Calculated properties

G0W0@ωB97X-D3(BJ)//ωB97X-D3(BJ) predicts that gaseous Si(O)HBr (name: bromohydridooxosilicon) has an IE of occupied level 7, numbered from the top with degenerate levels merged of 17.7 eV.
TASK predicts that a Ge vacancy near the interface of GeO2 on Ge(001) (0.9 Å into the Ge from interface 1, at a site bonded to 2 Ge + 2 O) (remark: one site in one model; one charge is only metastable; includes a wider rearrangement of the stack; not converged with the cell's size; the same calculation in HSE06 missed its lab check) has a defect level (-2/-3) above EV of germanium of 0.94 eV.
DFT (r2SCAN) gives a Ga atom (bonded to 5 O; 3.82 Å from the defect) at interstitial H (charge +1; as a hydroxyl; nearest metals Ga at 2.5 Å, Ga at 2.7 Å, Ga at 2.7 Å, In at 2.7 Å and Ga at 3.3 Å) in In-Ga-O in the amorphous phase (In:Ga at. ratio 1:2) (remark: not checked against measurements; a learned potential made the glass; without the cell's charged background, about 0.2 eV higher per unit of positive charge; with the core hole its sign may differ) a Ga 1s BE shift (initial state only) vs. mean Ga BE of the defect-free film of -0.38 eV and an initial-state contribution to the Ga 1s binding energy shift, referenced to the same atom with no defect present of 0.06 eV.
hybrid DFT (HSE06) predicts that a Ga vacancy near the Al2O3/As-terminated In0.5Ga0.5As(001) interface (at 2.4 Å into In0.5Ga0.5As off interface 1, the As-terminated In0.5Ga0.5As (001) upper face bordering Al2O3, with bonds to 4 As) (remark: one site in one model) has an integrated spin density in charge state -1 of 0.00 μB and a d_min(As–As) across the vacancy, q = -1 of 2.48 Å.
r2SCAN+rVV10//rev-vdW-DF2 gives the reaction Co(iPr-dad)2(g) + 10 H2(g) → Co(s) + 4 HCN(g) + 12 CH4(g) (iPr-dad: 1,4-diisopropyl-1,4-diazabutadiene) (remark: this method missed its lab check, putting depositions too far uphill) a reaction energy (electronic) of -3.51 eV, a reaction Gibbs energy at 200 °C with all gaseous species at partial pressures of 1 bar of -7.47 eV, a reaction Gibbs energy at 300 °C with all gaseous species at partial pressures of 1 bar of -8.43 eV and a reaction Gibbs energy at 400 °C with all gaseous species at partial pressures of 1 bar of -9.35 eV.
DFT (r2SCAN) gives RuSi [Pm-3m] (under a constant hydrostatic tension of 2 GPa, in tension along [111], other stresses relaxed, stress and strain counted from the hydrostatic state) a transverse strain perpendicular to the loading direction and to [1-10] at 1% tensile strain of -0.4 %, a transverse strain perpendicular to the loading direction and to [1-10] at 2.5% tensile strain of -0.9 % and a transverse strain perpendicular to the loading direction and to [1-10] at 5% tensile strain of -1.6 %.
RPBE ΔSCF on r2SCAN+rVV10 geometries predicts that a C atom (bonded to N and 3 C) of intact adsorbed tBuNH2 on bare Ir(111) (coverage 0.98 per nm²) (remark: not checked against measurements) has a core-level C 1s binding-energy shift (relative to C bonded to N and 3 C in gaseous tBuNH2, after adding the adsorbate-free surface's work function) of 0.05 eV.
HSE06 ΔSCF on r2SCAN+rVV10 geometries gives an N atom (in NH2; bonded to 2 H, and to 2 Zn of the surface) of the adsorbed product of the step OH* + NH3 → NH2* + H2O on hydroxylated wurtzite ZnO(0001), with 5.6 bridging OH per nm² (coverage 0.92 per nm²) (remark: not checked against measurements; the slab has an unscreened polarization field; the product may have lower forms) a ΔBE(N 1s) vs. gas-phase NH3 (reference N bonded to 3 H) of -4.24 eV.
r2SCAN+rVV10 predicts that the band of the skeletal bend at Si bonded to C, two O and Si (the 2nd highest in wavenumber of 3 such; one mode per cell) at the reacting site after the step Si-H* + SiPh(OMe)3 → Si-SiPh(OMe)2* + MeOH on Si(100)-(2×1), with one H on each dimer atom (1.2 nm² cell) (remark: the product may have lower forms) has a harmonic frequency of 437 cm^-1 and a harmonic wavenumber with deuterium substituted for hydrogen of 428 cm^-1.
DFT-PBEsol gives the band of the symmetric Ni-Cl stretch of Cl bonded to three Ni (mixed with the motion of the slab's own bonds; one mode per cell) at the reacting site after the step MoO2Cl2 → MoO2Cl* + Cl* on clean Ni(111) (0.8 nm² surface cell) (remark: the product may have lower forms) a mean bond length ⟨r⟩ of the stretching bonds of 2.232 Å.
r2SCAN with semicore states predicts that an O atom (bonded to 2 Ga and 1 Zn at 1.81 to 2.09 Å) in Ga-Zn-O in the amorphous phase (Ga:Zn at. ratio 5:1) (quenched sample no. 8, free of defects) (remark: such values missed their lab check; a learned potential made the glass) has a ¹⁷O NMR quadrupolar coupling parameter C_Q of 5.24 MHz.
DFT (r2SCAN) gives a freestanding 1.73-nm-thick (100)-oriented thin film of niobium arsenide (NbAs) [I41md] (thickness of 10 atomic planes) (remark: not checked against measurements; magnetic here, unlike the bulk, perhaps spuriously) an excess energy with respect to bulk at 0 K of 0.302 eV per atom and an effective surface energy γ_eff at 0 K (excess energy per nominal area) of 2.36 J m-2.
DFT (r2SCAN) predicts that the H–Zr complex (H_i–Zr_Y) in cubic yttria (charge 0, C1 symmetry, local vibrational mode: the 3rd highest of 3) has a fraction of the mode's kinetic energy localized on the defect's H atom of 0.93 and a displacement angle θ relative to ⟨111⟩ (defect H) of 4 degrees.
binary-encounter-Bethe (BEB) theory on Hartree-Fock orbitals with an ωB97M-V threshold gives gaseous Sn(tBu)(NMe2)3 (name: (tert-butyl)tris(dimethylamido)tin) (remark: this method missed its lab check) a σ_max (total electron-impact ionization) of 38.0 Å².
hybrid DFT (HSE06) gives the Zn–W complex (Zn_Ga–W_In) in IGZO (InGaZnO4) [P2/m] (cation-ordered structure, In site coordinated by 6 O, average distance 2.19 Å, total magnetic moment 1 μB for q = +1 and 2 μB for q = 0, metastable configuration for q = +1) a mass-weighted atomic displacement between the relaxed +1 and 0 charge states of 1.88 amu^½ Å and a peak atomic displacement for the +1/0 charge-state pair of 0.13 Å.
rev-vdW-DF2 + harmonic transition-state theory predicts that N outdiffusion at Ru(10-15) (stepped surface) (N_sub → N_ads at 1.0 atoms nm⁻², minimum-energy sites, subsurface site taken within the first 2.15 Å) (remark: this method missed its lab check; almost no barrier, so only a formal rate) has a base-10 logarithm of the rate constant in s⁻¹ at 200 °C of 12.7, a base-10 logarithm of the rate constant in s⁻¹ at 300 °C of 12.8 and a base-10 logarithm of the rate constant in s⁻¹ at 400 °C of 12.8.
DFT (r2SCAN) gives the C–Al complex (C_O–Al_Zr) in baddeleyite (zirconium dioxide) (charge +3, on the O site with 3 Zr at 2.05 to 2.16 Å, atom: O with 1 C at 1.27 Å and 2 Zr at 2.18 to 2.37 Å, 1.3 Å from the defect) a ground-state Bader charge of O of -1.28 e and a Bader charge difference Δq of O (defective minus pristine crystal) of 0.02 e.
RPBE on r2SCAN+rVV10 geometries predicts that a slab of hexagonal wurtzite Zn0.67Mg0.33O(0001) in contact on both sides with the N-terminated surface of short-circuited WN(0001) electrodes (8-cation-layer monodomain film, minority cations ordered in zigzag chains, sharp interfaces, NiAs-structure WN electrodes strained to the film lattice) (remark: not checked against measurements; an electrode reconstructed; carriers spilled into the film in r2SCAN+rVV10, so barriers and fields reflect a pinned band edge, not the interface) has an Ez in the film (+z along the out-of-plane polarization) of -2.7 MV/cm.
r2SCAN molecular dynamics gives the recoil ejection of W from the surface of H-modified W(110) (21.2 H nm⁻² added to the bare surface) (kick along the outward normal to W, 10 W-W and 4 W-H bonds to the surface, 1.21 Å below the highest atom, 0.85 nm² cell at 0 K) (remark: this method missed its lab check on differences between elements' cohesive energies; the free atom's calculated spin isn't the real one's; it passes close to another atom) an Eth (W ejected as WH4) of 10.5 eV.
HSE06 on r2SCAN geometries predicts that an O atom (bonded to 2 In and 2 Zn; 3.85 Å from the defect) at an O vacancy holding two H (charge +2; as one H on metal and a hydroxyl; the missing O was bonded to 2 In and 2 Zn; nearest metals In at 1.9 Å, Zn at 2.1 Å, Zn at 2.2 Å, In at 2.6 Å and Zn at 3.7 Å) in amorphous In-Ga-Zn-O (In:Ga:Zn = 5:1:3) (remark: such values missed their lab check; a learned potential made the glass) has a ¹⁷O NMR quadrupolar coupling parameter C_Q of -2.13 MHz.
LAK on r2SCAN geometries predicts that an O atom (bonded to 2 In and 2 Zn; 3.72 Å from the defect) at interstitial H (charge -1; as H on metal; nearest metals In at 1.8 Å, Ga at 1.9 Å, Zn at 2.5 Å, Zn at 3.2 Å and In at 3.3 Å) in amorphous In-Ga-Zn-O (In:Ga:Zn = 2:1:3) (remark: such values missed their lab check; a learned potential made the glass; usually not the lowest form at this charge; includes a lasting rearrangement of the glass) has a ¹⁷O NMR quadrupolar coupling parameter C_Q of -2.56 MHz.
binary-encounter-Bethe (BEB) theory on Hartree-Fock orbitals with an ωB97M-V threshold predicts that gaseous Ti(NEt2)4 (name: tetrakis(diethylamido)titanium) (remark: not checked against measurements) has a σ_max (total electron-impact ionization) of 55.5 Å² and an electron energy at the peak of the ionisation cross section of 76 eV.
harmonic transition-state theory on rev-vdW-DF2 predicts that the reaction CuCl* → Cu* + Cl* on Al/Cu-terminated θ-CuAl2(101) (remark: this method missed its lab check on barriers; it probably has a faster way to split) has a log10(kf/s⁻¹) at 200 °C of 11.7, a log10(kf/s⁻¹) at 300 °C of 11.8, a log10(kf/s⁻¹) at 400 °C of 11.9, a log₁₀(k_−1/s⁻¹), reverse step, per site with θ = 1 for each reacting adsorbate, T = 300 °C of 10.4 and a log10 of the probability of reaction per surface impingement from the gas at 300 °C of 0.0.
optB88-vdW on rev-vdW-DF2 geometries predicts that an ordered monolayer of the carboxylic acid C19H38O2 (R-COOH → RCOO* + H*, R = octadecyl, H* on a surface anion) on bare rutile TiO2(110) (remark: this kind of calculation missed its lab check; sensitive to the slab's thickness; at one density or more, not every molecule is bonded to the surface; at one density or more, protons moved, so the layer isn't quite the equation's product) has a most stable coverage by energy per molecule (among 2.61, 3.49 and 5.23) of 2.61 molecules/nm².
RPBE ΔSCF on r2SCAN+rVV10 geometries gives a surface Rh atom (bonded to 9 Rh, and to 2 C of the adsorbate; level with the adsorbate-free surface's top heavy atom; one of 3 alike) beside the adsorbed product of the step C5H5* → C5H4* + H* (earlier: Cp is adsorbed alone) on clean Rh(111) (adsorbate coverage of 1.01 per nm²) (remark: its lab check passed, but had no case like this; the product may have lower forms) a Rh 3d5/2 core-level binding energy (CLBE, Fermi-level reference, aligned to one measured peak) of 307.19 eV and a Rh 3d5/2 core-level shift with respect to the substrate line of -0.03 eV.
DFT (r2SCAN) predicts that Al on Ga's site next to interstitial N in wurtzite GaN [P63mc] (charge +1, Cs symmetry, local vibrational mode: the 4th highest of 6, shared by the defect's Al and N, in a phonon gap) (remark: its lab check passed, but had no case like this) has a harmonic vibrational frequency of 428 cm^-1, a harmonic vibrational frequency with the defect's ¹⁴N replaced by ¹⁵N of 423 cm^-1 and a harmonic wavenumber ν̃ with one nitrogen-14 atom 1.27 Å from the defect's nitrogen replaced by nitrogen-15 of 424 cm^-1.
r2SCAN with HSE06 band edges predicts that a N-on-O substitution in rhombohedral yttrium oxyfluoride (dopant-favourable growth limit, (Δμ_N, Δμ_O) = (-1.03, -4.68) eV with respect to the elements) (remark: an unsure finite-size correction; not checked against measurements) has an E_form at the VBM (q = +5) of -5.19 eV and an E_form at the VBM (q = +4) of -5.02 eV.
PBE0-D3(BJ)//ωB97X-D3(BJ) predicts that the post-reaction complex of the gas-phase protolysis Nb(CH3O)5 + HCOOH → Nb(CH3O)4(HCOO) + CH3OH (calculated as a singlet) (remark: not checked against measurements) has an enthalpy change from the free reactants at 298 K of -105.1 kJ/mol.
PW6B95-D3(BJ)//ωB97X-D3(BJ) gives the product complex in the Ta(CH3O)4(HCHO) + H2O abstraction channel of the gas-phase Ta(CH3O)5 + OH reaction (spin-1/2 state) (remark: not checked against measurements) an enthalpy change from the free reactants at 298 K of -150.0 kJ/mol.
r2SCAN-D4/SMD//B3LYP-D4 predicts that the aqueous oxidation of the Ge-H bond of Ge(GeH3)2F-H (a cluster model of germanium) by peracetic acid (3 further explicit waters, etchant at 1 mol/L, multistep oxidation) (remark: this method missed its lab check) has a Gibbs energy of the second transition state relative to the separated reactants (Ge-O forms, H-O forms, Ge-H breaks and O-O breaks, 25 °C) of 61.1 kJ/mol.
LAK on r2SCAN geometries gives an O atom (bonded to 4 Zn at 1.95 to 1.97 Å) in Ga-Zn-O in the amorphous phase (Ga:Zn at. ratio 1:5) (quenched sample no. 7, free of defects) (remark: such values missed their lab check; a learned potential made the glass) a ¹⁷O NMR quadrupolar coupling parameter C_Q of 1.16 MHz.
DFT-PBEsol predicts that the band of the bend of OH bonded to Hf and Si (mixed with the Si-O stretch of OH bonded to Si; one mode per cell) at the reacting site after the step O-Hf(OMe)3* → O-HfH(OMe)2* + H2C=O (earlier: Hf(OMe)4 monomer binds at O-H and loses OMe as MeOH) on α-cristobalite SiO2(101) with 4.9 single silanols per nm² (1.6 nm² cell) (remark: not checked against measurements; another conformer than in r2SCAN+rVV10; the product may have lower forms; rough, from few k-points) has an integrated IR absorption intensity per cell, summed over both in-plane polarisations of 170 km/mol.